DFT results

## orthorhombic B2CoFe (space group Pmc21, no. 26), biaxially strained by -1.2% in the (001) plane
PET-OMat-S (machine-learned potential) results
strain energy per atom: 3.361 meV per atom
mean in-plane normal stress in the tension-positive convention: -5.763 GPa

## monoclinic ordered Ta0.5Nb0.5SbO5 (space group Pm, no. 6), biaxially strained by +1.5% in the (100) plane
PET-OMAD-S (machine-learned potential) results
strain energy per atom: 6.874 meV per atom
mean in-plane normal stress in the tension-positive convention: 5.421 GPa